Simulation summary

formula, symmetry, theory, result
Al3PN2, "P3m1, no. 156", PBEsol, C33 306.1 GPa; C44 47.08 GPa; ν (Hill average) 0.313; Vickers hardness H_V from an empirical formula 8.265 GPa; polycrystalline longitudinal elastic wave velocity v_l 8.276 km s⁻¹; transverse sound velocity v_t of the polycrystalline aggregate 4.316 km s⁻¹
Sc5Al2N7, "R-3m, no. 166", PBEsol, C33 477.0 GPa; C44 148.2 GPa; ν (Hill average) 0.214; polycrystalline longitudinal elastic wave velocity v_l 10.01 km s⁻¹; transverse sound velocity v_t of the polycrystalline aggregate 6.038 km s⁻¹; θ_D from the mean sound velocity 912.4 K
PtGeSi, "P4/nmm, no. 129", PBEsol, C33 164.2 GPa; C44 13.67 GPa; intraband plasma frequency ω_p (isotropic average) 5.778 eV; in-plane Drude plasma frequency 5.682 eV; Drude plasma frequency for light polarized along c 5.965 eV; orientation-averaged ρλ product 12.27 10⁻¹⁶ Ω m²
CsRbNa2S2, P4mm, SOGGA11, C33 9.24 GPa; C44 2.80 GPa; ν (Hill average) 0.285; polycrystalline longitudinal elastic wave velocity v_l 2.526 km s⁻¹; transverse sound velocity v_t of the polycrystalline aggregate 1.385 km s⁻¹; θ_D from the mean sound velocity 139.8 K
D019 YMg3, "P6_3/mmc, no. 194", r2SCAN, C33 90.98 GPa; C44 22.38 GPa; ν (Hill average) 0.288; polycrystalline longitudinal elastic wave velocity v_l 5.154 km s⁻¹; transverse sound velocity v_t of the polycrystalline aggregate 2.810 km s⁻¹; θ_D from the mean sound velocity 319.3 K
Y3PtZn2, "P4/mmm, no. 123", PBEsol, C33 111.3 GPa; C44 45.70 GPa; intraband plasma frequency ω_p (isotropic average) 3.710 eV; in-plane Drude plasma frequency 4.064 eV; Drude plasma frequency for light polarized along c 2.872 eV; orientation-averaged ρλ product 15.66 10⁻¹⁶ Ω m²
AgCuAl2O4, "P-6m2, no. 187", PBEsol, C33 537.3 GPa; C44 25.84 GPa; ν (Hill average) 0.324
KBC, P-6m2, r2SCAN, C33 266.7 GPa; C44 50.55 GPa; ν (Hill average) 0.182; polycrystalline longitudinal elastic wave velocity v_l 9.423 km s⁻¹; transverse sound velocity v_t of the polycrystalline aggregate 5.872 km s⁻¹; θ_D from the mean sound velocity 854.2 K
InB2P2Sb, P3m1, PBEsol, C33 231.1 GPa; C44 47.41 GPa; ν (Hill average) 0.278; Vickers hardness H_V from an empirical formula 7.147 GPa; polycrystalline longitudinal elastic wave velocity v_l 5.575 km s⁻¹; transverse sound velocity v_t of the polycrystalline aggregate 3.091 km s⁻¹
BaBiAsO6, "P312, no. 149", PBEsol, C33 107.6 GPa; C44 33.59 GPa; ν (Hill average) 0.316; polycrystalline longitudinal elastic wave velocity v_l 4.795 km s⁻¹; transverse sound velocity v_t of the polycrystalline aggregate 2.487 km s⁻¹; θ_D from the mean sound velocity 333.1 K
TaCoPtZn, I-4m2, HSE06, C33 384.9 GPa; C44 117.9 GPa; ν (Hill average) 0.314
CaZn3O4, "R-3m, no. 166", PBEsol, C33 265.7 GPa; C44 56.75 GPa; ν (Hill average) 0.342; polycrystalline longitudinal elastic wave velocity v_l 6.405 km s⁻¹; transverse sound velocity v_t of the polycrystalline aggregate 3.135 km s⁻¹; θ_D from the mean sound velocity 478.2 K
SrSi2, "P-3m1, no. 164", PBEsol, C33 67.95 GPa; C44 47.20 GPa; maximum phonon frequency at Γ (simulation cell) 421.4 cm^-1; ν (Hill average) 0.240; polycrystalline longitudinal elastic wave velocity v_l 5.569 km s⁻¹; transverse sound velocity v_t of the polycrystalline aggregate 3.256 km s⁻¹
CaInAlGe2, P3m1, HSE06, C33 83.19 GPa; C44 27.85 GPa; ν (Hill average) 0.247; polycrystalline longitudinal elastic wave velocity v_l 4.594 km s⁻¹; transverse sound velocity v_t of the polycrystalline aggregate 2.662 km s⁻¹; θ_D from the mean sound velocity 306.9 K
Os2B3, "P6_3/mmc, no. 194", PBEsol, C33 929.1 GPa; C44 227.3 GPa; ν (Hill average) 0.254; polycrystalline longitudinal elastic wave velocity v_l 6.718 km s⁻¹; transverse sound velocity v_t of the polycrystalline aggregate 3.860 km s⁻¹; θ_D from the mean sound velocity 602.3 K
CaLaNi2As2, "P-3m1, no. 164", PBEsol, C33 111.7 GPa; C44 44.81 GPa; ν (Hill average) 0.290; polycrystalline longitudinal elastic wave velocity v_l 4.840 km s⁻¹; transverse sound velocity v_t of the polycrystalline aggregate 2.632 km s⁻¹; θ_D from the mean sound velocity 325.7 K
CsLiZnO2, "I-4m2, no. 119", LDA, C33 103.9 GPa; C44 19.01 GPa; ν (Hill average) 0.279; polycrystalline longitudinal elastic wave velocity v_l 4.555 km s⁻¹; transverse sound velocity v_t of the polycrystalline aggregate 2.523 km s⁻¹; θ_D from the mean sound velocity 346.2 K
ZnHfN2, "I-42d, no. 122", PBEsol, C33 220.6 GPa; C44 69.50 GPa; ν (Hill average) 0.357; polycrystalline longitudinal elastic wave velocity v_l 5.069 km s⁻¹; transverse sound velocity v_t of the polycrystalline aggregate 2.390 km s⁻¹; θ_D from the mean sound velocity 338.3 K
Hf3TiRh2, "P4mm, no. 99", PBEsol, C33 214.0 GPa; C44 84.25 GPa; ν (Hill average) 0.319; polycrystalline longitudinal elastic wave velocity v_l 4.480 km s⁻¹; transverse sound velocity v_t of the polycrystalline aggregate 2.312 km s⁻¹; θ_D from the mean sound velocity 297.7 K
Ca2PtGaN, "P4/mmm, no. 123", PBEsol, C33 250.4 GPa; C44 43.30 GPa; ν (Hill average) 0.301; polycrystalline longitudinal elastic wave velocity v_l 4.395 km s⁻¹; transverse sound velocity v_t of the polycrystalline aggregate 2.345 km s⁻¹; θ_D from the mean sound velocity 293.5 K
Mg2Zn4SeS4Te, "P3, no. 143", HSE06, C33 102.6 GPa; C44 22.01 GPa; maximum phonon frequency at Γ (simulation cell) 338.6 cm^-1; excess enthalpy over a mechanical mixture of P3 Mg2Zn4S5Te and P3 Mg2Zn4Se5Te 0.223 meV per atom; ν (Hill average) 0.318; polycrystalline longitudinal elastic wave velocity v_l 4.933 km s⁻¹
Rh4CuAl5, "P4/mmm, no. 123", PBEsol, C33 285.2 GPa; C44 117.4 GPa; ν (Hill average) 0.273; polycrystalline longitudinal elastic wave velocity v_l 6.532 km s⁻¹; transverse sound velocity v_t of the polycrystalline aggregate 3.650 km s⁻¹; θ_D from the mean sound velocity 513.3 K
KCa2InBr6, "R3, no. 146", PBEsol, C33 22.39 GPa; C44 9.94 GPa; ν (Hill average) 0.345; polycrystalline longitudinal elastic wave velocity v_l 2.978 km s⁻¹; transverse sound velocity v_t of the polycrystalline aggregate 1.447 km s⁻¹; θ_D from the mean sound velocity 149.7 K
BaNiCuSi, P63mc, PBEsol, C33 113.6 GPa; C44 12.77 GPa; ν (Hill average) 0.322; polycrystalline longitudinal elastic wave velocity v_l 4.338 km s⁻¹; transverse sound velocity v_t of the polycrystalline aggregate 2.224 km s⁻¹; θ_D from the mean sound velocity 273.8 K